Simulation summary

PBEsol run on CoPtNi3 in R3m, #160 finished: electronic DOS in a window of about ±0.2 eV centered on the Fermi energy = 1.347 states/eV per atom, spin polarization near EF = -73.93 %, G_VRH = 110.4 GPa, Young's modulus E in the Hill approximation = 286.9 GPa, elastic constant C11 = 430.3 GPa, elastic constant C12 = 168.9 GPa
SG4 run on Au6Ag5Cu in Immm, #71, (001) face, 6.1 Å thick film (remark: doubtful) finished: electronic DOS in a window of about ±0.2 eV centered on the Fermi energy = 0.361 states/eV per atom
SOGGA run on BaAuAl2Ge in I4mm finished: electronic DOS in a window of about ±0.2 eV centered on the Fermi energy = 0.293 states/eV per atom
PBEsol run on ordered Ba0.75Sr0.25 in P-6m2, #187, (11-20) face, 8.6 Å thick film (remark: doubtful) finished: electronic DOS in a window of about ±0.2 eV centered on the Fermi energy = 1.499 states/eV per atom
PBEsol run on MnIr2Al4, (0001) film, about 13 Å thick (on the ordered crystal's own axes), with Sn for the outermost Al finished: electronic DOS in a window of about ±0.2 eV centered on the Fermi energy = 0.592 states/eV per atom, spin polarization near EF = -13.52 %, largest on-site spin moment = 2.984 μB
HSE06 run on Nb2Ru in I4/mmm, #139, (001) face, 14.4 Å thick film finished: electronic DOS in a window of about ±0.2 eV centered on the Fermi energy = 1.075 states/eV per atom
SCAN+rVV10 run on VRhNiZn in P4mm, (110) surface, 7.7 Å film finished: electronic DOS in a window of about ±0.2 eV centered on the Fermi energy = 0.795 states/eV per atom
r2SCAN run on HfMoSi in P-62m, #189 finished: electronic DOS in a window of about ±0.2 eV centered on the Fermi energy = 0.976 states/eV per atom
r2SCAN run on Ti4AlGeN2 in P-6m2, #187, (11-20) face, 6.0 Å thick film finished: electronic DOS in a window of about ±0.2 eV centered on the Fermi energy = 0.531 states/eV per atom
PBEsol run on Hf6ZnSn2, slab model of the (10-10) surface, ca. 13 Å thick, in the ordered crystal's own setting, outermost Sn sites occupied by Sb finished: electronic DOS in a window of about ±0.2 eV centered on the Fermi energy = 0.943 states/eV per atom
r2SCAN run on Rh2Ge in Pnma, #62, (100) face, 8.1 Å thick film finished: electronic DOS in a window of about ±0.2 eV centered on the Fermi energy = 0.755 states/eV per atom
LDA run on TaNbSn in I4mm, #107 finished: electronic DOS in a window of about ±0.2 eV centered on the Fermi energy = 0.488 states/eV per atom, Fermi-surface average of vF = 4.456 10⁵ m/s
LDA run on Y3Au2Ge4 in C2/m, #12, (010) face, 4.4 Å thick film finished: electronic DOS in a window of about ±0.2 eV centered on the Fermi energy = 0.335 states/eV per atom
HISS run on MgScRhPd, slab model of the (110) surface, around 11 angstroms thick, outermost magnesium swapped out for silver finished: electronic DOS in a window of about ±0.2 eV centered on the Fermi energy = 0.340 states/eV per atom
PBEsol run on La3Pd6Zn2Al, slab model of the (10-10) surface, ca. 10 Å thick, in the ordered crystal's own setting, outermost La sites occupied by Y (remark: doubtful: the cells may differ in a second way, such as a distortion that only some of them made, so their differences needn't come from the stated change) finished: electronic DOS in a window of about ±0.2 eV centered on the Fermi energy = 0.466 states/eV per atom
r²SCAN+SOC run on LaCu2P2 in I4/mmm, #139, (100) face, 11.6 Å thick film finished: electronic DOS in a window of about ±0.2 eV centered on the Fermi energy = 0.262 states/eV per atom
HSE06 run on FeCoSi in Pnma, #62, (010) face, 7.4 Å thick film finished: electronic DOS in a window of about ±0.2 eV centered on the Fermi energy = 0.209 states/eV per atom, spin polarization near EF = -1.01 %, largest on-site spin moment = 3.131 μB
r²SCAN+rVV10 run on LaScNi2Si2 in P-3m1, #164, (11-20) face, 6.2 Å thick film finished: electronic DOS in a window of about ±0.2 eV centered on the Fermi energy = 0.736 states/eV per atom
PBEsol run on Pd4CuIn in C2/m, #12, (110) face, 10.4 Å thick film finished: electronic DOS in a window of about ±0.2 eV centered on the Fermi energy = 0.538 states/eV per atom
HSE06 run on RuRhPtAl3 in Amm2, #38, (010) face, 6.2 Å thick film finished: electronic DOS in a window of about ±0.2 eV centered on the Fermi energy = 0.275 states/eV per atom
PBEsol run on FePt4 in I4/m, #87 finished: electronic DOS in a window of about ±0.2 eV centered on the Fermi energy = 1.297 states/eV per atom, spin polarization near EF = -12.66 %, largest on-site spin moment = 3.100 μB
HSE06 run on Ti2VSn in P4/mmm, #123 finished: electronic DOS in a window of about ±0.2 eV centered on the Fermi energy = 0.498 states/eV per atom, Fermi-surface average of vF = 4.471 10⁵ m/s
HSE06 run on hexagonal titanium diboride, (10-11) face, 10.1 Å thick film finished: electronic DOS in a window of about ±0.2 eV centered on the Fermi energy = 0.222 states/eV per atom
r²SCAN+D3(BJ) run on FeTaTe3 in P2_1/m, #11, 2D sheet, 2 monolayers finished: electronic DOS in a window of about ±0.2 eV centered on the Fermi energy = 0.375 states/eV per atom, largest on-site spin moment = 2.568 μB
PBEsol run on Sc3Ru2Ir, slab model of the (10-10) surface, ≈8-Å-thick layer, film plane {211} in the underlying cubic frame, outermost Ir exchanged for Rh finished: electronic DOS in a window of about ±0.2 eV centered on the Fermi energy = 0.665 states/eV per atom
MS0 run on AgAuCuSn in P2_1/m, #11 finished: electronic DOS in a window of about ±0.2 eV centered on the Fermi energy = 0.287 states/eV per atom
PBEsol run on LaIrZn in P-6m2, #187, (11-20) face, 6.5 Å thick film finished: electronic DOS in a window of about ±0.2 eV centered on the Fermi energy = 0.430 states/eV per atom
HSE12 run on HfPd4Zn5 in P4/mmm finished: electronic DOS in a window of about ±0.2 eV centered on the Fermi energy = 0.274 states/eV per atom
HSE06 run on Ir8Rh2Co in C2/m, #12, (100) face, 13.2 Å thick film finished: electronic DOS in a window of about ±0.2 eV centered on the Fermi energy = 0.734 states/eV per atom, spin polarization near EF = -17.90 %, largest on-site spin moment = 2.345 μB
HSE06 run on Ti4TaRu5 in P4/mmm, #123 (remark: doubtful) finished: electronic DOS in a window of about ±0.2 eV centered on the Fermi energy = 0.245 states/eV per atom
HISS run on Sc3RuAl3Sn2 in P-62m, #189 finished: electronic DOS in a window of about ±0.2 eV centered on the Fermi energy = 0.176 states/eV per atom
r2SCAN run on FeRh2Pt in I-4m2, #119 finished: electronic DOS in a window of about ±0.2 eV centered on the Fermi energy = 0.962 states/eV per atom, Fermi-surface average of vF = 2.949 10⁵ m/s, spin polarization near EF = 17.66 %, largest on-site spin moment = 3.353 μB